First-principles data

Compound  Symmetry  Case  experiment  Functional  Remark  Result
Co₂Pd  P3̄m1  ε_biax = -3% in the (0001) plane  -  MEAM (force field)  without LO-TO splitting  top zone-centre optical mode 293 1/cm
tin(IV) sulfide  I4̄2d  ε_biax = +2.4% in the (001) plane  unstrained SnS2 (P-3m1): electronic permittivity 5.7 (along c, infrared reflectivity)  PBE  -  lowest Γ-point phonon frequency excluding acoustic modes (imaginary reported as negative) 65.07 1/cm; one-third of the trace of the high-frequency dielectric tensor 5.102
lithium metathioborate  P3m1  -1% uniaxial strain parallel to [0001]  -  PBEsol  doubtful: the k-points may have missed a band edge, or a crossing of bands  CBM effective mass 0.40 m₀
Ba₂SrTi₃O₉  P4/mmm  -  -  PBEsol  -  atomic volume 12 Å³ per atom
Zn₃S₂Se  P3m1  ε_biax = +1.2% in the (0001) plane  -  MACE-MPA-0 (machine-learned potential)  -  E_strained − E_unstrained 2.524 meV/atom; half-trace of the in-plane stress tensor (compression negative) 1.548 GPa
CsCl-type HfCo  -  -  -  r2SCAN  -  magnetic moment 0.5 μ_B/atom
GeBi₂S₂Te₂  -  two-dimensional structure  -  PBEsol  doubtful  IP 5.3 eV
ordered Mg₀.₇₅Zn₀.₂₅SiP₂  P1  -  -  PBEsol  -  density 2.546 g/cc; ⟨dNN⟩ 2.299 angstrom; a 6.295 angstrom; b lattice parameter 6.539 angstrom; unit-cell parameter c 7.897 angstrom; average P-site bond length (2 nearest neighbors) 2.252 angstrom